First-principles data

MgCp2 adsorbed on bare β-Ga2O3(010), not dissociated, surface concentration 0.73E14 cm-2
functional: r²SCAN+rVV10
remark: partly dissociated, with a bond stretched by over 18%; the surface is metastable, as it has a lower form
shortest bond from adsorbate C to surface Ga: 2.06 Å
shortest bond from adsorbate Mg to surface O: 1.92 Å
largest change in Mg-C bond length on adsorption: 1.250 Å
largest change in C-C bond length on adsorption: -0.047 Å
largest change in C-H bond length on adsorption: 0.011 Å